Simulation summary

| compound | system | method | remark | Arrhenius activation energy of the reaction from the adsorbed state at 250 °C [eV] | log10(ν / s⁻¹) of the reaction out of the adsorbed state at 250 °C | log10(k/s⁻¹) from the adsorbed state at 250 °C | log10(k_−1/s⁻¹) for the reverse step at 250 °C | log10 of the fraction of impinging molecules that react at 250 °C |
|---|---|---|---|---|---|---|---|---|
| clean W(110) | reaction BuNH2 → C4H10N* + H* (by C-H scission; BuNH2 = butylamine), 1.13 nm² cell, gas at 10 Pa | transition-state theory on r²SCAN+rVV10 | this method missed its lab check on sticking probabilities | 0.40 | 12.3 | 8.5 | 1.6 | 0.0 |
| amorphous SiO2 surface with an OH density of 4.1 nm⁻² | reaction O-H* + Ru(EtCp)(dmpd) → O-Ru(EtCp)* + Hdmpd (Ru(EtCp)(dmpd) = (2,4-dimethylpentadienyl)(ethylcyclopentadienyl)ruthenium) at a full inhibitor layer of (dimethylamino)trimethylsilane (bound by SiMe3(NMe2) + H* → SiC3H9* + C2H7N; 2.8 per nm²), 1.45 nm² cell, gas at 10 Pa | transition-state theory on r²SCAN+rVV10 | not checked against measurements; from a constrained structure, not a true saddle; one patch of a glass that a learned potential made; the slab has a lower form; with estimated vibrations | 2.66 | 13.4 | -12.2 | 8.0 | -26.6 |